Simulation summary

CHCHCHCCH + O → CHCCHCHC + OH reaction with all species adsorbed on Ru(10-11) by rev-vdW-DF2 (remark: this method missed its lab check) → activation barrier from reactants adsorbed at infinite separation 1.17 eV